Calculated properties

- α-Al2O3 [R-3c], F–vacancy defect pair (F_O–V_O), charge state 0, total spin 1/2, approximate point group C1: HSE06 sum of Al atomic spin populations 0.69 electrons, sum of F atomic spin populations 0.09 electrons, sum of O atomic spin populations 0.23 electrons
- wurtzite AlN [P6_3mc], C interstitial defect (C_i), +1 charge state, S = 1/2, symmetry close to Cs: DD-PBE0 on HSE06 geometries sum of Al atomic spin populations 0.16 electrons, sum of C atomic spin populations 0.27 electrons, sum of N atomic spin populations 0.57 electrons